At the DFT-LDA level, SrTiO3 crystallized in a perovskite lattice ((110) film clamped to the lattice of SrIrO3, space group Cc, pseudocubic axes a ≤ b) (remark: not checked against measurements; omits the quantum motion that keeps real SrTiO3 non-polar) shows a mean polar displacement Δ_Ti along a of 0.021 Å, a mean polar off-centring of titanium along the b axis of 0.020 Å and an average polar shift of Ti in the c direction of 0.054 Å. At the DD-r²SCAN level, Ge on Si's site next to interstitial H in diamond cubic Si [Fd-3m] (net spin 0 μB at charge +1 and 1 μB at charge 0) (remark: one charge is never the lowest (negative U)) shows an E(+/0) - E_VBM of 0.89 eV and an E_CBM - E(+/0) of 0.25 eV.